Calculated properties

| formula | symmetry | system | functional | remark | result |
|---|---|---|---|---|---|
| solid Pd(C9H5F5NO)2 (C9H5F5NO has SMILES [O-]C(=Cc1ccccn1)C(F)(F)C(F)(F)F) | - | crystalline molecular solid, P21/c symmetry, primitive-cell Z = 2 | rev-vdW-DF2 | this method missed its lab check on differences between like compounds; probably too high, as the crystal has no thermal expansion or disorder | ΔS$_{sub}$(298 K, 1 bar) 267 J/(mol K) |
| Cu_Al at the CSL interface between NiAl(110) and wurtzite AlN(000-1) with N termination of the AlN | - | solute replacing the most compressed Al atom, one per 0.93 nm², 8:11 surface-cell coincidence, 12.4° rotation, strain on AlN 3.7% and -2.7% | r²SCAN | not checked against measurements; an idealized interface, with no sites tried inside the AlN | solute binding energy relative to a substitutional site in bulk NiAl, negative if bound 0.08 eV |
| Rh | #225 | under [221] uniaxial tensile stress | r²SCAN | - | minimum eigenvalue of the acoustic tensor at 5% tensile strain 76.8 GPa; minimum eigenvalue of the acoustic tensor at 7.5% tensile strain 33.2 GPa |
| gas-phase ion-pair formation e⁻ + SiI(NMe2)2 → SiI(NMe2)⁻ + NMe2⁺ (rearranged) + e⁻ | - | - | CCSD(T)//ωB97X-D3(BJ) | not checked against measurements | thermochemical threshold E$_{th}$(0 K) 7.09 eV |
| trisilylamine adsorbed on bare monoclinic HfO2(001) | - | non-dissociative adsorption, θ = 0.95 nm⁻² | rev-vdW-DF2//r²SCAN+rVV10 | not checked against measurements; the surface is metastable, as it has a lower form; at best metastable, as a reacted form is lower in r2SCAN+rVV10; a bond of the surface opens | adsorption energy, defined as E(adsorbate/surface) − E(surface) − E(free adsorbate) -1.60 eV |
| As dangling bond backed by one each of As, Ga and In, with a SH group added, near the interface of Al$_{2}$O$_{3}$ on As-terminated In$_{0.5}$Ga$_{0.5}$As(001) | - | 0.9 Å beneath the top (001) surface of In$_{0.5}$Ga$_{0.5}$As, As-terminated, in contact with Al$_{2}$O$_{3}$, interface 1 | r²SCAN | one site in one model; the passivant also bonds to other atoms; this method missed its lab check | equilibrium S-H bond length, charge state 0 1.360 angstrom; harmonic S–H stretching wavenumber in charge state 0 2414 cm⁻¹; anharmonic S-H stretch wavenumber, charge state 0 2222 cm⁻¹; harmonic S-D stretch wavenumber at charge state 0 1734 cm⁻¹; anharmonic S–D stretching-mode wavenumber (q = 0) 1636 cm⁻¹ |
| amorphous SiBCN with 8% H (modelled as Si28B24N54C8H10) | - | reaction B-N + CH3OH → B-OCH3 + H-N of one molecule with one B-N bond, at one 1.51 Å bond picked as typical, with the attacked B bonded to 2 N and 1 C, and the leaving N to 1 B and 2 Si at angles of 124° and 140° to the bond | r²SCAN+rVV10 | barely checked against measurements; the glass is a bond-switching model; this glass's gap and easiest reactions may be those of defects; probably about 0.2 eV too low, to judge by coupled cluster on molecules; the attacked bond doesn't fully break | barrier height ΔE‡ relative to the infinitely separated molecule and glass 2.04 eV; activation energy E$_{a}$ from the lowest-energy pre-reaction state at the bond 2.72 eV |
| free-standing 1T-SnS$_{2}$ monolayer with In at the S site | - | - | HSE | the same atoms are lower as another defect; a lower bound, as the guest's own compounds aren't counted; not checked against measurements | neutral defect formation energy under Sn-rich conditions, with μ_In referenced to solid In 1.42 eV; neutral defect formation energy under S-rich conditions, with μ_In referenced to solid In 2.10 eV |
| gas-phase ligand exchange between SnCl$_{2}$ and Al(C$_{2}$H$_{5}$)$_{3}$ to form Sn(C$_{2}$H$_{5}$)Cl and Al(C$_{2}$H$_{5}$)$_{2}$Cl | - | - | PBE0-D3(BJ)//ωB97X-D3(BJ) | not checked against measurements | TS enthalpy at 298 K relative to separated reactants (singlet pathway, step 2 of 2) -72.4 kJ mol⁻¹ |
| conversion of cyclo[CH(SiI)CHCHCHCH]* to cyclo[CH(Si)CHCHCHCH]* plus I* on the (021)-oriented, Si-terminated C49-TiSi$_{2}$ slab (axes a < c < b) | - | - | RPBE//rev-vdW-DF2 | the barrier may be too low, as DFT didn't follow the whole path | forward activation barrier from the adsorbed reactant 0.53 eV |
| zinc-blende GeSi | F-43m | Fe on Si's site, ordered model, charge -2, 4 unpaired electrons, no free-carrier scattering, 1e20 defects/cm³ | HSE06 (partly with r²SCAN force constants) + T-matrix and Boltzmann transport | the same calculation in r2SCAN missed its lab check on dopants that give free carriers; leaves out scattering by the defect's spin or reorientation; the real, disordered material conducts heat much less well | lattice thermal conductivity κ$_{L}$ at room temperature in the mass-only approximation for defect scattering 112 W m⁻¹ K⁻¹; phonon thermal conductivity at room temperature with defect-induced force-constant changes but no mass difference 49.2 W m⁻¹ K⁻¹ |
| amorphous multicomponent oxide with In, Ga and Zn cations in a mole ratio of 2:1:2 | - | Zn atom (bonded to 4 O; 2.53 Å from the defect) at two interstitial H from a split H2 (charge 0; as one H on metal and a hydroxyl; the metals nearest to either H are In at 1.9 Å, Zn at 2.4 Å, Zn at 2.4 Å, Zn at 2.5 Å and Zn at 2.5 Å) | LAK on r²SCAN geometries | such values missed their lab check; a learned potential made the glass | ⁶⁷Zn NQCC (C_Q) 21.8 MHz |
| second intermediate in the aqueous cleavage of the Si-N bond of SiF2-NH in the ring SiF2NH(SiH2NH)3 (a cluster model of silicon nitride) by acid hydrolysis with H3O⁺ | - | 3 further explicit waters, etchant at 1 mol/L, associative path; at this point: adduct | B3LYP-D4/C-PCM | - | d(Si–N) for the bond to the leaving group 1.858 angstrom; new Si–O bond length 1.659 angstrom; angle subtended at the central atom by the added group and the leaving group 116 deg |
| N-vacancy–2H complex near the interface of a SiO$_{2}$ overlayer on the polar Al$_{0.25}$Ga$_{0.75}$N faces | - | within Al$_{0.25}$Ga$_{0.75}$N at 1.3 Å from interface 1, formed by SiO$_{2}$ and the metal-polar (0001) surface of Al$_{0.25}$Ga$_{0.75}$N | HSE | one site in one model; the passivant doesn't stay bonded at the defect; the defect moves or rebonds away from this site; its depth differs with its charge | total spin moment in charge state +3 0.00 μ_B |
| amorphous InZnO_x (In/Zn = 2/1) | - | In atom (bonded to 5 O and 1 H; to 5 O without the defect; 2.04 Å from the defect) at interstitial H (charge -1; as H on metal; nearest metals Zn at 1.7 Å, In at 2.0 Å, Zn at 2.5 Å, In at 3.1 Å and In at 3.3 Å) | LAK on r²SCAN geometries | such values missed their lab check, which had only other elements; a learned potential made the glass; usually not the lowest form at this charge; includes a lasting rearrangement of the glass | ¹¹⁵In quadrupolar coupling constant C_Q 145 MHz |
| m-ZrO$_{2}$ | - | vanadium substituting for Zr, spin-polarized, total moment 1 μB at charge state +2 and 0 μB at charge state +1 | HISS | the same atoms are lower as another defect; such values missed their lab check | Franck–Condon relaxation energy in charge state +2 after a vertical transition from charge state +1 1.30 eV; Huang–Rhys factor for lattice relaxation after the charge-state change +1 → +2, evaluated in charge state +2 32; ħω_eff, charge state q = +2, along the +2/+1 configuration coordinate 35 meV; Franck–Condon relaxation energy in charge state +1 after a vertical transition from charge state +2 1.42 eV; Huang–Rhys factor for lattice relaxation after the charge-state change +2 → +1, evaluated in charge state +1 33; ħω_eff, charge state q = +1, along the +2/+1 configuration coordinate 39 meV |
| hexagonal La$_{2}$O$_{3}$ | #164 | $\mathrm{N_{O}}$–$\mathrm{F_{O}}$, charge -1, spin 1/2, on the O site with 6 La at a mean 2.73 Å and the O site with 4 La at a mean 2.39 Å, about Cs symmetry, nucleus: O with 4 La at 2.32 to 2.46 Å, 2.46 Å from the atom with the most spin, mean of 2 alike | PBEsol on HSE06 geometries | this charge is never the stable one; the defect's images may have set the spin's place | isotropic ¹⁷O HFCC -0.34 MHz; axial component of the ¹⁷O hyperfine tensor, (A∥ − A$_{iso}$)/2 -2.54 MHz; spin density integrated over the atom's Voronoi cell 0.050 electrons |
| CH$_{4}$ adsorbed on tetragonal SrTiO$_{3}$(001) with a hydroxylated SrO termination carrying 3.3 OH shared between two Sr atoms and 3.3 lattice OH per square nanometre | - | non-dissociative adsorption, θ = 0.83 nm⁻² | HSE06-D3//r²SCAN+rVV10 | not checked against measurements; the real surface's reconstruction is left out; the surface is metastable, as it has a lower form | adsorption energy, defined as E(adsorbate/surface) − E(surface) − E(free adsorbate) -0.27 eV |
| TiN(111), with a full layer of O in the places of the next N, and H on one O in three | - | Hf atom (in C12H35HfN4; bonded to 4 N, and to O of the surface) of reacted Hf(NEtMe)4 (turned into C12H35HfN4 (with H3 from the slab, on O)), coverage 0.62 per nm² | PBEsol ΔSCF on r²SCAN+rVV10 geometries | not checked against measurements; an idealized termination; other products may be lower; less sure for a transition metal in a compound | core-level Hf 4f7/2 binding-energy shift (relative to Hf bonded to 4 N in gaseous Hf(NEtMe)4, after adding the adsorbate-free surface's work function) 0.47 eV |
| Y$_{2}$O$_{3}$ with an amorphous structure | - | reaction Y-O + H2 → Y-H + H-O of one molecule with one Y-O bond, product, typical 2.29 Å bond, attacked Y [6 O], leaving O [4 Y, 99°, 114° and 120° to the bond] | r²SCAN+rVV10 | a learned potential made the glass; other bonds change too; the molecule splits at another bond first; the attacked bond doesn't fully break | QTAIM charge of the attacked Y center 2.24 e; Bader charge on the leaving O atom -1.43 e; QTAIM charge of the molecule's attacking H atom -0.67 e; q$_{Bader}$(transferred H) 0.60 e |
| wurtzite Zn0.67Mg0.33O with Sr on 16.7% of the cation sites | - | stress-free, one quasi-random Zn24Mg16Sr8O48 cell, uniform polarization reversal through the layered hexagonal structure | r²SCAN | not checked against measurements | switching barrier E$_{b}$ 72.3 meV per formula unit; energy difference between the reversed and initial states at fixed dopant positions -5.5 meV per formula unit; switched charge density along c divided by two (P$_{s}$) 71.2 μC/cm2 |
| elementary step SiH$_{4}$* → SiH$_{3}$* + H* on the Co/Si-terminated CoSi(100) surface precovered by 2.6 acac nm⁻² | - | 1.56 nm² cell, acac: acetylacetonate | RPBE//rev-vdW-DF2 | not checked against measurements | reaction energy with each species adsorbed separately 0.51 eV |
| yttrium-doped Hf$_{0.75}$Zr$_{0.25}$O$_{2}$ in the polar Pca2_1 phase, Y on 12.5% of cation sites with compensating V_O on 3.12% of O sites | - | no applied stress, one quasirandom Hf$_{21}$Zr$_{7}$Y$_{4}$O$_{62}$ supercell, single-domain homogeneous reversal, Pbcm-mediated, O crossing from one side of the cation planes to the other | HSE06 on r²SCAN+rVV10 geometries | not checked against measurements | switching barrier E$_{b}$ 197.7 meV per formula unit |
| gaseous Ge(allyl)Cl3 | - | name: (allyl)trichlorogermane | binary-encounter-Bethe (BEB) theory on Hartree-Fock orbitals with an ωB97M-V threshold | this method missed its lab check | σ$_{max}$ (total electron-impact ionization) 18.5 Å² |